Calculated properties

- a-GaZnO (Ga:Zn = 1:5), metal with a share of the trapped electrons at an O vacancy (charge 0): LAK on r2SCAN geometries (remark: such values missed their lab check; a learned potential made the glass; some sites include a lasting rearrangement of the glass) arithmetic mean of the unsigned ⁶⁷Zn quadrupole couplings C_Q (eQV_zz/h) at 34 such zinc sites 23.5 MHz, smallest absolute ⁶⁷Zn quadrupole coupling constant C_Q among 34 sites occupied by Zn 10.0 MHz, upper end of the range of ⁶⁷Zn C_Q magnitudes across 34 sites occupied by zinc 56.6 MHz, standard deviation (1σ) of the magnitude of the ⁶⁷Zn quadrupolar coupling constant C_Q over 34 Zn sites 11.5 MHz, site-averaged ⁶⁷Zn quadrupolar coupling magnitude abs(C_Q) over 6 sites bonded to 2 O 41.3 MHz, site-averaged ⁶⁷Zn quadrupolar coupling magnitude abs(C_Q) over 28 sites bonded to 3 O 19.7 MHz
- amorphous In-Ga-Zn-O (In:Ga:Zn = 2:1:3), metal atom (of those within 4 Å) whose 1s level changes most at an O vacancy (charge +2): LAK on r2SCAN geometries (remark: such values missed their lab check; a learned potential made the glass; some sites include a lasting rearrangement of the glass) arithmetic mean of the unsigned ⁶⁷Zn quadrupole couplings C_Q (eQV_zz/h) at 17 such zinc sites 34.5 MHz, smallest absolute ⁶⁷Zn quadrupole coupling constant C_Q among 17 sites occupied by Zn 16.2 MHz, upper end of the range of ⁶⁷Zn C_Q magnitudes across 17 sites occupied by zinc 59.2 MHz, standard deviation (1σ) of the magnitude of the ⁶⁷Zn quadrupolar coupling constant C_Q over 17 Zn sites 14.2 MHz, site-averaged ⁶⁷Zn quadrupolar coupling magnitude abs(C_Q) over 5 sites bonded to 3 O 49.8 MHz, site-averaged ⁶⁷Zn quadrupolar coupling magnitude abs(C_Q) over 11 sites bonded to 4 O 29.1 MHz
- amorphous In-Ga-Zn-O (In:Ga:Zn = 2:1:2), metal with a share of the trapped electrons at an O vacancy holding one H (charge -1; with two electrons trapped on metals): LAK on r2SCAN geometries (remark: such values missed their lab check; a learned potential made the glass; most sites may ionize in a larger cell; some sites include a lasting rearrangement of the glass; most sites are probably less stable than at charge +1) arithmetic mean of the unsigned ⁶⁷Zn quadrupole couplings C_Q (eQV_zz/h) at 5 such zinc sites 25.8 MHz, smallest absolute ⁶⁷Zn quadrupole coupling constant C_Q among 5 sites occupied by Zn 14.0 MHz, upper end of the range of ⁶⁷Zn C_Q magnitudes across 5 sites occupied by zinc 36.2 MHz, standard deviation (1σ) of the magnitude of the ⁶⁷Zn quadrupolar coupling constant C_Q over 5 Zn sites 9.6 MHz
- amorphous In-Ga-Zn-O (In:Ga:Zn = 1:3:2), metal with a share of the trapped electrons at an O vacancy holding one H (charge -1; with two electrons trapped on metals): LAK on r2SCAN geometries (remark: such values missed their lab check; a learned potential made the glass; some sites may ionize in a larger cell; some sites include a lasting rearrangement of the glass; most sites are probably less stable than at charge +1) arithmetic mean of the unsigned ⁶⁷Zn quadrupole couplings C_Q (eQV_zz/h) at 11 such zinc sites 24.4 MHz, smallest absolute ⁶⁷Zn quadrupole coupling constant C_Q among 11 sites occupied by Zn 12.3 MHz, upper end of the range of ⁶⁷Zn C_Q magnitudes across 11 sites occupied by zinc 45.7 MHz, standard deviation (1σ) of the magnitude of the ⁶⁷Zn quadrupolar coupling constant C_Q over 11 Zn sites 13.6 MHz, site-averaged ⁶⁷Zn quadrupolar coupling magnitude abs(C_Q) over 3 sites bonded to 2 O 44.5 MHz, site-averaged ⁶⁷Zn quadrupolar coupling magnitude abs(C_Q) over 8 sites bonded to 3 O 16.8 MHz
- InGaZnO4 in a low-density amorphous state at 5.53 g/cm³, nearest metal to an H on metal at an O vacancy holding one H (charge -1; with two electrons trapped on metals): HSE06 on r2SCAN geometries (remark: such values missed their lab check; a learned potential made the glass; most sites may ionize in a larger cell; some sites include a lasting rearrangement of the glass; most sites are probably less stable than at charge +1) arithmetic mean of the unsigned ⁶⁷Zn quadrupole couplings C_Q (eQV_zz/h) at 8 such zinc sites 26.7 MHz, smallest absolute ⁶⁷Zn quadrupole coupling constant C_Q among 8 sites occupied by Zn 14.4 MHz, upper end of the range of ⁶⁷Zn C_Q magnitudes across 8 sites occupied by zinc 47.2 MHz, standard deviation (1σ) of the magnitude of the ⁶⁷Zn quadrupolar coupling constant C_Q over 8 Zn sites 11.2 MHz
- a-GaZnO (Ga:Zn = 1:1), metal atom (of those within 4 Å) whose 1s level changes most at an O vacancy (charge +2): HSE06 on r2SCAN geometries (remark: such values missed their lab check; a learned potential made the glass; most sites include a lasting rearrangement of the glass) arithmetic mean of the unsigned ⁶⁷Zn quadrupole couplings C_Q (eQV_zz/h) at 27 such zinc sites 33.3 MHz, smallest absolute ⁶⁷Zn quadrupole coupling constant C_Q among 27 sites occupied by Zn 9.7 MHz, upper end of the range of ⁶⁷Zn C_Q magnitudes across 27 sites occupied by zinc 56.4 MHz, standard deviation (1σ) of the magnitude of the ⁶⁷Zn quadrupolar coupling constant C_Q over 27 Zn sites 14.3 MHz, site-averaged ⁶⁷Zn quadrupolar coupling magnitude abs(C_Q) over 7 sites bonded to 3 O 52.7 MHz, site-averaged ⁶⁷Zn quadrupolar coupling magnitude abs(C_Q) over 20 sites bonded to 4 O 26.6 MHz